Computed values

With DFT-HSE06, we obtain for a neutral As antisite on the Mn site (As_Mn) in RbMnAs (P4/nmm, no. 129) (simulation box of 24 atoms) a density of states within about 0.4 eV of the Fermi level of 0.189 states/eV per atom, a spin polarisation near the Fermi level of -15.04 %, a net spin moment of the cell of 5.317 μB and a largest spin moment on one atom of 4.155 μB.
Calculations on a Pd dopant on a Cu site (Pd_Cu) in Ag2CuSn (P4/mmm, no. 123) (substitution level 1/8) with DFT (LDA) yield a density of states within about 0.4 eV of the Fermi level of 0.315 states/eV per atom.
With HISS, we obtain for the (0001) facet of Mg2ScPd2 (P-3m1, no. 164) (film thickness 11.0 Å) (remark: doubtful) a density of states within about 0.2 eV of the Fermi level of 0.484 states/eV per atom.
With DFT-HSE06, we obtain for Cs2ZrCl4Br2 (C2/m, no. 12) a shortest distance between two atoms of 2.465 Å.
Calculations on LaRhAsF (P4/nmm, no. 129) with PBEsol+DMFT yield a largest lasting moment of a d shell in the paramagnet of 0.110 μB, a largest instantaneous moment of a d shell of 1.216 μB and a mass enhancement of the quasiparticles of 1.110.
Calculations on MnMo11Ru4C8N8 (P3m1, no. 156) with r2SCAN+SOC yield a density of states within about 0.4 eV of the Fermi level of 0.530 states/eV per atom.
With DFT-HSE06, we obtain for Si9C (I-4, no. 82) a theoretical widest gap near the Fermi level of 1.364 eV and a theoretical gap between filled and empty levels of 1.364 eV.
With r2SCAN+D3(BJ), we obtain for PdTe4 (Pmna, no. 53) a density of states within about 0.4 eV of the Fermi level of 0.469 states/eV per atom.
With DFT-HSE06, we obtain for a neutral S antisite on the Se site (S_Se) in K2Li2SSe (P4mm, no. 99) (24-atom supercell, elemental reference states) (remark: doubtful: it includes the strain energy of another functional's geometry) a formation energy of 0.0 eV.
Calculations on In substituting for Ge (next to 2 Ge, 3 Si, 3 Ti and 2 Zr) in ZrTi3Ge3Si5 (P2) (1 in 9) with SOGGA (remark: doubtful: it includes the strain energy of another functional's geometry) yield a substitution energy of 1.6 eV.
With SevenNet-0+D3(BJ) (machine-learned potential), we obtain for a neutral missing Bi atom (v_Bi) (site 1 of 2) in CaBi2ZrO6 (R3, no. 146) (30-atom supercell, elemental reference states) a formation energy of 4.7 eV.
With DFT-PBEsol, we obtain for MnFe4Al3 (P4/mmm) a density of states within about 0.4 eV of the Fermi level of 1.111 states/eV per atom and a largest spin moment on one atom of 1.784 μB.
With DFT-r2SCAN, we obtain for AlB4P3As2 (R3m, no. 160) a theoretical widest gap near the Fermi level of 0.486 eV and a theoretical gap between filled and empty levels of 0.486 eV.
Calculations on Pd14BiPbAs4 (Cmmm) with DFT-HSE06 yield a density of states within about 0.4 eV of the Fermi level of 0.340 states/eV per atom.
With DFT-PBEsol, we obtain for a neutral missing O atom (v_O) in CuCrO2 (Cmcm, no. 63) (simulation box of 32 atoms) a mean outward shift of the defect site's first shell of neighbours of -0.145 Å and a largest shift of a host atom of 0.326 Å.
Calculations on the (11-20) surface of Na3LaCl6 (R-3) (3.5 Å film) with PBEsol+D3(BJ) yield an ionization energy of 6.8 eV.
With DFT-r2SCAN, we obtain for an In dopant on a Ga site (In_Ga) (next to 2 N) in Ga3NAs2 (C222_1, no. 20) (substitution level 1/12) a substitution energy of 0.4 eV.
With DFT-r2SCAN, we obtain for Hf4Ti3C2N5 (R3m, no. 160) a formation energy of -1.7 eV per atom.
Calculations on a neutral missing Ti atom (v_Ti) in Ti2Ta5 (I4/mmm, no. 139) (simulation box of 35 atoms) with DFT-HSE06 yield a density of states within about 0.4 eV of the Fermi level of 0.930 states/eV per atom.
With DFT-PBEsol, we obtain for the (100) facet of ordered Ba0.5Ca0.5 (P4/nmm, no. 129) (film thickness 9.3 Å) a density of states within about 0.2 eV of the Fermi level of 1.517 states/eV per atom.
Calculations on the (100) surface of SrAuGa2Sn (Imm2) (8.7 Å film) with PET-MAD-S 1.6 (machine-learned potential) yield a surface energy of 0.7 J/m².
With WC, we obtain for a neutral missing Al atom (v_Al) (4-fold site) in Sr2Pt4CuAl3 (P-4m2, no. 115) (simulation box of 30 atoms) a density of states within about 0.4 eV of the Fermi level of 0.404 states/eV per atom.
Calculations on a nanosheet of In8Te2Se3S3 (Cm, no. 8) (1 layer thick) with rVV10 yield an electron effective mass of 0.19 electron masses.
With DFT-PBEsol, we obtain for ScInZnSe3 (Cmcm, no. 63) a theoretical band gap of 1.0 eV.